compound	symmetry	system	method	remark	result
bixbyite In2O3	-	Mg_In defect, charge -1, S6 symmetry, local vibrational mode: the only one, in a phonon gap	RPBE at r2SCAN's lattice	its lab check passed, but had no case like this; may lie within the host's longitudinal optical band	harmonic wavenumber 272 cm-1
W	Im-3m	periodically ordered alloy containing 1 La_W per 16 W lattice sites, W15La cell in Pm-3m, no net charge, uniaxial-stress tension in [100], other stress components zero	r2SCAN	-	transverse strain (along [010], at 15% tensile strain) -4.2 %
(benzene)(1,3-cyclohexadiene)ruthenium adsorbed on bare Cu2O(111)	-	coverage 0.81 × 10¹⁴ cm⁻², molecular state	r2SCAN+rVV10	partly dissociated, with a bond stretched by over 18%; the surface is metastable, as it has a lower form	net Bader charge on the adsorbate 0.15 e; vacuum level shift on adsorption -1.06 eV
amorphous oxide with a metal composition of In:Ga:Zn = 1:2:1	-	H atom (neighbours Ga at 1.62 Å (which has 3 O), Zn at 1.90 Å (4 O); nearest O at 2.62 and 2.65 Å) at an O vacancy holding two H (charge +2; as one H on metal and a hydroxyl; the missing O was bonded to 2 Ga and 1 Zn; nearest metals Ga at 1.7 Å, Zn at 2.1 Å, Ga at 2.9 Å, Ga at 3.1 Å and Zn at 3.3 Å)	HSE06 on r2SCAN geometries	such values missed their lab check, which had only other elements; a learned potential made the glass; includes a lasting rearrangement of the glass	quadrupole coupling C_Q of ²H 0.078 MHz; field-gradient asymmetry η 0.11
amorphous oxide with a metal composition of In:Ga:Zn = 2:3:1	-	O atom (of a hydroxyl; neighbours Zn at 2.01 Å (which has 5 O), Ga at 2.16 Å (5 O), In at 2.31 Å (5 O); H at 0.967 Å; 0.97 Å from the defect) at interstitial H (charge -1; as a hydroxyl; nearest metals Zn at 2.4 Å, In at 2.5 Å, In at 2.5 Å, Ga at 2.7 Å and Ga at 2.7 Å)	LAK on r2SCAN geometries	such values missed their lab check; a learned potential made the glass; metals trap two of the electrons, and in HSE06 such forms are almost never as stable as charge +1	quadrupole coupling C_Q of ¹⁷O -7.10 MHz; field-gradient asymmetry η 0.24
diamond cubic Si	Fd-3m	S_Si-Ni_i pair, charge +2, atom: S with 1 Ni at 2.16 Å and 3 Si at 2.31 to 2.55 Å, part of the defect	r2SCAN ΔSCF	such values missed their lab check, which had only other elements; one k-point can split like atoms by about 0.3 eV; less sure, as charge may have moved towards the hole	core-level S 2p binding-energy shift (relative to S on Si's site at charge 0) 1.03 eV; final-state (screening) part of the S 2p shift (relative to S on Si's site at charge 0) 0.15 eV
non-crystalline In-Zn oxide of metal composition In:Zn = 5:1	-	O atom (bonded to 3 In and 1 Zn; 2.91 Å from the defect) at an O vacancy holding one H (charge +1; as H on metal; the missing O was bonded to 3 In; nearest metals In at 1.9 Å, In at 2.0 Å, In at 2.1 Å, Zn at 3.5 Å and In at 3.5 Å)	LAK on r2SCAN geometries	such values missed their lab check; a learned potential made the glass; the sign means little, as η is near 1	quadrupole coupling C_Q of ¹⁷O 1.78 MHz
reaction SiH3CH3* → CH3* + SiH3* on Co/Si-terminated CoSi(100) precovered with 1.9 (EtCp) per nm²	-	slab cell with a surface area of 1.56 nm²	r2SCAN+rVV10//rev-vdW-DF2	not checked against measurements; it may split as it lands; the slab's lower magnetic state isn't used	reaction energy (each species adsorbed separately) -0.25 eV
SnS-type SnTe monolayer	-	at -4% biaxial strain, in a form that is relaxed from a start with the two planes slid opposite ways, and the metals close together between the chalcogens, on the polar form's lattice	r2SCAN	not checked against measurements	energy relative to the polar form 75.62 meV per 4-atom cell
reaction Ru(CH2CHCHCH2)(PhEt)* → Ru(CH2CHCHCH)(PhEt)* + H* on Ru(0001) precovered with 10.1 H per nm²	-	1.59 nm² cell, PhEt: ethylbenzene	r2SCAN+rVV10//rev-vdW-DF2	the same calculation in rev-vdW-DF2 missed its lab check on clean surfaces' barriers; an adsorbate's ring lies on the surface, and has nearly left its metal; the search may have missed a lower arrangement of the layer	activation barrier from the adsorbed reactant 0.66 eV
clean (111) surface of copper	-	C atom (bonded to 3 H and N; one of 6 alike) of intact adsorbed SiMe(NMe2)3, adsorption density 1.14 nm⁻²	r2SCAN+rVV10	-	shortest bond length C-H 1.09 Å; longest bond length C-H 1.10 Å; bond length C-N 1.48 Å; height above the adsorbate-free surface's top heavy atom 2.9 Å
Q³ α-cristobalite SiO2(101) surface (4.9 SiOH nm⁻²)	-	band of the Si-O stretch of OH bonded to Hf and Si (one mode per cell) at the reacting site before the step O-HfBr3* + H2S → O-HfBr2(SH)* + HBr (earlier: HfBr4 binds at O-H and loses Br as HBr), 1.6 nm² per periodic cell	rev-vdW-DF2	not checked against measurements; less sure, as it couples to atoms that were held	infrared intensity (per cell, field normal to the surface) 51 km/mol
S-doped AlAs (F-43m, 6.8×10²⁰ cm⁻³, 3.12% of As sites substituted)	-	periodically repeated neutral dopants, lattice constants fixed at the undoped r2SCAN values, no SOC	r2SCAN	not checked against measurements	Fermi level above the conduction band edge 0.322 eV
monoclinic HfO2	P21/c	Bi_Hf defect, charge 0, spin 1/2, about C1 symmetry, nucleus: Bi with 7 O at 2.12 to 2.41 Å, part of the defect and with the most spin	PBEsol on HSE06 geometries	this charge is never the stable one	net spin on the atom (in its Voronoi cell) 0.208 electrons
amorphous oxide with a metal composition of In:Ga:Zn = 5:1:3	-	O atom (bonded to 2 In and 1 Zn at 1.89 to 2.12 Å), non-defective cell, melt-quench realization 5	r2SCAN	such values missed their lab check; a learned potential made the glass	quadrupole coupling C_Q of ¹⁷O 4.29 MHz; field-gradient asymmetry η 0.16
amorphous Si2N2O with 1.7 NH2, 3.4 OH and 3.4 NH per nm²	-	recoil ejection of Si(NH2) from the surface, E_recoil = 21.56 eV applied to Si(NH2) as a whole, directed along the outward surface normal, 2 Si-O and 1 Si-N surface bonds, Si 2.33 Å below the topmost atom, 1.18 nm² cell, 0 K, single trajectory	r2SCAN molecular dynamics	a learned potential made the glass	magnetic moment within the Si(NH2)'s atomic spheres (at 5.59 fs) 0.00 μB; magnetic moment within the Si(NH2)'s atomic spheres (at 11.47 fs) 0.00 μB; magnetic moment within the Si(NH2)'s atomic spheres (at 19.14 fs) 0.40 μB; magnetic moment within the Si(NH2)'s atomic spheres (at 29.23 fs) 0.13 μB; magnetic moment within the Si(NH2)'s atomic spheres (at 39.73 fs) 0.00 μB; magnetic moment within the Si(NH2)'s atomic spheres (at 51.73 fs) 0.00 μB
V2AlC	P63/mmc	Li on V's site	r2SCAN	not checked against measurements	solution energy (against bulk Li and bulk V) 1.91 eV
dissociation of adsorbed Al(CH3)2Cl2 into adsorbed Al(CH3)Cl2 and CH3 on Al/Cu-terminated η2-CuAl(001) (axis setting b < c < a)	-	-	RPBE//rev-vdW-DF2	this method puts whole depositions too far uphill	reaction energy (each species adsorbed separately) -0.50 eV
2H-MoSe2	-	Pt_i defect	r2SCAN+rVV10	-	Bader charge of the Pt atom (defect charge 0) -0.19 e
solid Fe(C10H16NO)(C5H5) (C10H16NO has SMILES CC([c-]1ccc(CO)c1)N(C)C)	-	molecular lattice, space group P212121, primitive-cell Z = 4	r2SCAN+rVV10//rev-vdW-DF2	the same calculation in rev-vdW-DF2 missed its lab check on differences between like compounds	static sublimation energy (no vibrations) 149.2 kJ/mol; sublimation enthalpy at 298 K (estimated as the static energy minus 2RT) 144.2 kJ/mol
elementary step CCF3* + * → CCF2* + F* on Ir(100)	-	-	optB88-vdW//rev-vdW-DF2	not checked against measurements	reaction energy (each species adsorbed separately) 0.26 eV
Ni2Si	Pnma	migration of the chlorine interstitial, parallel to [010], where diffusion is fastest, HCl and H2 partial pressures of 1 bar each, dilute-solution approximation, ignoring compound formation	r2SCAN + harmonic transition-state theory	not checked against measurements; the small cell strains the interstitial, raising its energy; the small cell strains the saddle, raising its energy; an unconverged hop may be higher	log10 of the permeability in atoms/(m s) (100 °C) -86.0; log10 of the permeability in atoms/(m s) (400 °C) -40.0; log10 of the permeability in atoms/(m s) (800 °C) -18.7
gaseous ZrCl2(OtBu)	-	name: (tert-butoxo)dichlorozirconium	G0W0@ωB97X-D3(BJ)//ωB97X-D3(BJ)	not checked against measurements	binding energy of occupied level 13 (counted from the highest, with levels of like energy grouped) 16.4 eV; binding energy of occupied level 14 (counted from the highest, with levels of like energy grouped) 18.9 eV; binding energy of occupied level 15 (counted from the highest, with levels of like energy grouped) 22.9 eV; binding energy of occupied level 16 (counted from the highest, with levels of like energy grouped) 23.9 eV; binding energy of occupied level 17 (counted from the highest, with levels of like energy grouped) 24.3 eV; binding energy of occupied level 18 (counted from the highest, with levels of like energy grouped) 25.1 eV
interstitial O near the interface of Al2O3 on GaN(0001)	-	5.1 Å into the amorphous Al2O3 from interface 2, the N face, (000-1), of GaN against Al2O3, bonded to 2 Al + 1 O at charge 0, bonded to 3 Al at charge -2	HSE06	one site in one model; a metastable level; the defect moves or rebonds away from this site; its depth differs with its charge; this method missed its lab check; includes rebonding	vertical level above valence band of GaN (charge -1 to -2) 3.63 eV; relaxation energy after the vertical transition (charge -1 to -2) 2.67 eV; mass-weighted displacement ΔQ between the charge states (-1/-2) 5.3 amu^½ Å
3C-SiC	F-43m	Cu on Si's site, charge -1, 2 unpaired electrons	r2SCAN	rough, as its electronic state depends on the k-points; sensitive to a small gap between the defect's levels	stretching force constant between Cu and C (the nearest C) 6.9 eV/Å²; stretching force constant between Cu and C (the 2nd to 4th nearest C) 4.2 eV/Å²
MgZnO2	Pmc21	Gd_Mg defect, chemically ordered alloy	r2SCAN with HSE06 band edges + a hydrogenic model with r2SCAN's band mass	the host's gap may be too narrow; this method missed its lab check; 4f levels left out	transition level above valence band (+1/0) 3.78 eV; transition level below conduction band (+1/0) 0.08 eV
3R-MoS2	R3m	Er on Mo's site	HSE06	a charge may not be stable; not checked against measurements; 4f levels left out	transition level above valence band (-2/-3) 1.14 eV; transition level below conduction band (-2/-3) 0.15 eV
(111)-oriented CoSi2 with a bare surface ending in the atomic planes Si, Co, Si	-	Cl atom (bonded to Mo, and to Si of the surface; one of 2 alike) of intact adsorbed MoOCl4, adsorption density 0.91 nm⁻²	r2SCAN on r2SCAN+rVV10 geometries	partly dissociated, with a bond stretched by over 18%; at best metastable, as a reacted form is lower	Bader charge of Cl (ground state) -0.66 e; Bader charge of Cl (with the core hole, counting its charge) -0.07 e; adsorbate's gain of Bader electrons with the core hole (which overstates the charge transfer) 0.57; range of the initial-state Cl 2p3/2 shifts over the like atoms (highest less lowest) 0.13 eV
GaN	F-43m	cleavage along the (110) plane, cleaved between atomic layers 1.59 Å apart, each surface terminated by both Ga and N	HSE06 on r2SCAN geometries	not checked against measurements	relaxed work of separation (both faces together, in the 1×1 cell) 3.86 J/m²
SiH3OC(CH3)(CHC(CH3)(O)) adsorbed on Ni/Si-terminated NiSi(010) (axes b < a < c)	-	-	RPBE//rev-vdW-DF2	the same calculation in rev-vdW-DF2 missed its lab check; a lower, chelated state may have been missed	adsorption energy (negative if bound) -1.01 eV; formation energy (against CH4(g), H2O(g), SiH4(g) and H2(g)) 5.19 eV
step BH3* + I* → BH2* + HI* on Mo(110) with a preadsorbed I coverage of 6.2 nm⁻²	-	slab cell with a surface area of 1.12 nm²	harmonic transition-state theory on r2SCAN+rVV10//rev-vdW-DF2	the same calculation in rev-vdW-DF2 missed its lab check on clean surfaces' barriers; the barrier may be too high, as the path starts above the reactants' lowest state	log10 of the forward rate constant in s⁻¹ (200 °C, per site at unit coverages) -7.9; log10 of the forward rate constant in s⁻¹ (300 °C, per site at unit coverages) -4.0; log10 of the forward rate constant in s⁻¹ (400 °C, per site at unit coverages) -1.3; log10 of the backward rate constant in s⁻¹ (300 °C, per site at unit coverages) 10.9
non-crystalline In-Ga oxide of metal composition In:Ga = 2:1	-	O atom (bonded to 3 In and 1 Ga; 3.83 Å from the defect) at an O vacancy holding one H (charge -1; as H on metal; the missing O was bonded to 1 In and 2 Ga; nearest metals In at 1.7 Å, Ga at 1.9 Å, Ga at 2.4 Å, In at 3.2 Å and Ga at 3.4 Å)	r2SCAN	such values missed their lab check; a learned potential made the glass; it may ionize in a larger cell; metals trap two of the electrons, and in HSE06 such forms are almost never as stable as charge +1	quadrupole coupling C_Q of ¹⁷O -2.93 MHz; field-gradient asymmetry η 0.34